Calculated properties

When the aqueous cleavage of the Ge-Si bond of Ge(OH)3-SiH3 (a cluster model of SiGe) by OH⁻ with N(CH3)4⁺ (3 further explicit waters, etchant at 1 mol/L, its parts already together, associative path) is calculated with LC-ωPBE-D3(BJ)/SMD//B3LYP-D4 (remark: this method missed its lab check; ωB97M-V's barriers for Ge and SiGe are far above those from measured etch rates), the Gibbs energy barrier at 25 °C (largest rise from the reactants or any minimum reached first) is 94.5 kJ/mol and the log10 of the Eyring rate per bond in s⁻¹ (25 °C, 1 mol/L of preassociated etchant) is -3.8.
When the gas-phase dissociative ionization e⁻ + Se(NMe2) → Se + NMe2⁺ (rearranged) + 2 e⁻ is calculated with PBE0-D3(BJ)//ωB97X-D3(BJ) (remark: not checked against measurements), the thermochemical threshold energy at 0 K is 8.41 eV.
We ran r²SCAN ΔSCF on r²SCAN+rVV10 geometries on a surface Co atom (bonded to 9 Co, and to P of the adsorbate; 0.1 Å above the adsorbate-free surface's top heavy atom) beside intact adsorbed PH3 on Co(0001) (clean surface) (surface concentration Γ = 1.19 nm⁻²) (remark: its lab check passed, but had no case like this; its calibration, in a metal, may not carry over; at best metastable, as a reacted form is lower; about the mean of a spin-split line) and found that its core-level Co 2p3/2 binding energy (from the Fermi level, calibrated to one measured line) is 778.36 eV.
When gaseous BMe2(Me-amd) (name: (N,N'-dimethylacetamidinato)dimethylborane) is calculated with G0W0@ωB97X-D3(BJ)//ωB97X-D3(BJ) (remark: not checked against measurements), the binding energy of occupied level 18 (counted from the highest, with levels of like energy grouped) is 21.0 eV, the binding energy of occupied level 19 (counted from the highest, with levels of like energy grouped) is 21.4 eV, the binding energy of occupied level 20 (counted from the highest, with levels of like energy grouped) is 21.8 eV, the binding energy of occupied level 21 (counted from the highest, with levels of like energy grouped) is 23.6 eV, the binding energy of occupied level 22 (counted from the highest, with levels of like energy grouped) is 24.3 eV and the binding energy of occupied level 23 (counted from the highest, with levels of like energy grouped) is 26.8 eV.
We ran r²SCAN+rVV10 on Ti(NMe2)4 adsorbed on fluorinated rutile TiO2(110), with 5.2 terminal F and 5.2 bridging F per nm² (coverage 0.87 per nm², reacted: its Ti on 2 F, rearranged, and in the adsorbate 1 N-N bond formed) (remark: not checked against measurements; electrons probably enter the slab's conduction band, so it's sensitive to the cell and method; depends on the slab's thickness; the surface is metastable, as it has a lower form; other products may be lower) and found that its reactive adsorption energy from the gas (negative if exothermic) is -2.85 eV.
We ran r²SCAN+rVV10 on atomic N adsorbed on bare WC(0001), ending in W (coverage 1.14 per nm²) and found that its net Bader charge on the adsorbate is -1.33 e, its work function change on adsorption is 0.19 eV and its magnitude of the adsorbate's Hirshfeld spin moment is 0.00 μB.
When the recoil ejection of SiBr from the surface of dimerized Si(100) (2×1) with a single Br chemisorbed on every dimer atom (recoil group: whole SiBr, direction: outward normal, Si-Si bonds to surface: 3, depth of group's Si below highest atom: 2.10 Å, cell: 1.18 nm², temperature: 0 K) is calculated with r²SCAN+rVV10 on r²SCAN geometries (remark: the same calculation in r2SCAN missed its lab check on differences between elements' cohesive energies), the frozen-atom removal energy (to take neutral SiBr far away with every atom frozen) is 6.47 eV.
We ran DD-PBE0 on HSE06 geometries on the N–Al complex (N_O–Al_Y) in C-type Y2O3 (charge 0, spin 1/2, on the Y site with 6 O at a mean 2.28 Å, about C1 symmetry, nucleus: Y with 5 O at 2.23 to 2.34 Å and 1 N at 2.46 Å, 2.46 Å from the atom with the most spin) (remark: the isotropic part lacks core polarization) and found that its isotropic ⁸⁹Y hyperfine coupling a is 6.17 MHz and its axial ⁸⁹Y hyperfine coupling b (A∥ = a + 2b) is -0.28 MHz.
We ran DFT (r2SCAN) on a self-supporting film (orientation (101), thickness 0.66 nm) of Pt2Si (I4/mmm) (6 atomic layers, Pt termination top and bottom, bulk-truncated d12(Pt–Si) = 0.82 Å) and found that its density of states at the Fermi level is 0.201 states/(eV atom).
When the reaction Al(CH3)2* + H* → AlCH3* + CH4(g) (elimination from an adsorbed fragment; the group's CH3 leaves with the other site's H) at two bonded surface atoms (In-H and N-Al(CH3)2) on otherwise clean (10-10)-oriented InN surface (surface supercell of 1.61 nm²) is calculated with rev-vdW-DF2//r²SCAN+rVV10 (remark: not checked against measurements; the surface rearranged as it relaxed), the activation barrier (from the start of the path) is 1.29 eV and the reverse barrier (from the adsorbed products) is 1.56 eV.
When a C atom (bonded to O and Ru; one of 3 alike) of intact adsorbed tricarbonyl(1,3-cyclohexadiene)ruthenium on hydroxylated m-ZrO2(-111) at a bridging OH coverage of 4.5 nm⁻² (surface concentration Γ = 0.75 nm⁻²) is calculated with PBEsol ΔSCF on r²SCAN+rVV10 geometries (remark: not checked against measurements), the core-level C 1s binding-energy shift (relative to C bonded to O and Ru in gaseous Ru(chd)(CO)3) is -0.62 eV.
When an S atom (bonded to 2 H, and to Hf of the surface) of intact adsorbed H2S on F-terminated amorphous HfO2 (6.7 F nm⁻²) (surface concentration Γ = 0.84 nm⁻²) is calculated with PBEsol ΔSCF on r²SCAN+rVV10 geometries (remark: its lab check passed, but had no case like this; one small patch, and a learned potential made the glass; the surface is metastable, as it has a lower form), the core-level S 2p3/2 binding energy (from the vacuum level of the adsorbate-free surface, calibrated to one measured line) is 170.36 eV.
We ran DFT (r2SCAN) on a Zn atom (bonded to 4 O; 2.64 Å from the defect) at interstitial H (charge -1; as a hydroxyl; nearest metals Zn at 2.4 Å, Ga at 2.6 Å, Zn at 2.6 Å, Ga at 2.7 Å and Zn at 2.8 Å) in In-Ga-Zn oxide (amorphous, 1:1:4 metal atomic ratio) (remark: not checked against measurements; a learned potential made the glass; the structure isn't a minimum in HSE06; it may ionize in a larger cell; metals trap two of the electrons, and in HSE06 such forms are almost never as stable as charge +1; includes a lasting rearrangement of the glass; without the cell's charged background, about 0.2 eV higher per unit of positive charge; with the core hole its sign may differ) and found that its initial-state Zn 1s binding-energy shift (relative to its element's mean in the defect-free film) is 0.20 eV and its initial-state Zn 1s binding-energy shift (relative to the same atom without the defect) is 0.67 eV.
We ran PBE0-D3(BJ) on r²SCAN+rVV10 geometries on one HF molecule in regular-density glassy SiO2 (structure created by bond switching) (remark: not checked against measurements; the glass is a bond-switching model) and found that its solution energy at the lowest site (from the free gas, negative if bound, median over 5 cells) is -0.45 eV.
We ran r²SCAN+rVV10 on the etch step (*Ge)SiCl3 + Cl(g) → *Ge• + SiCl4(g) (Cl• breaking the last Si-Ge back bond, from the Si side) on Ge(111) with one H on each top Ge atom (cell area 1.25 nm²) (remark: the gas has taken charge in one state, which semilocal DFT tends to put too low; without the halogen atom's spin-orbit coupling) and found that its zero-point correction to the adsorption energy before reaction is 0.01 eV.
When an O vacancy near the interface of amorphous HfO2 on amorphous SiO2 (model 2) (5.3 Å into the amorphous SiO2 from interface 1, total charge 0, reaction: Si-Si + HF → Si-F + H-Si) is calculated with DFT (r2SCAN) (remark: one path at one site in one model; only H's modes are counted; not checked against measurements), the zero-point correction to the forward barrier (with hydrogen) is -0.117 eV, the zero-point correction to the forward barrier (with deuterium) is -0.083 eV, the zero-point correction to the reverse barrier (with hydrogen) is -0.072 eV, the zero-point correction to the reverse barrier (with deuterium) is -0.051 eV, the zero-point correction to the reaction energy (with hydrogen) is -0.045 eV and the zero-point correction to the reaction energy (with deuterium) is -0.032 eV.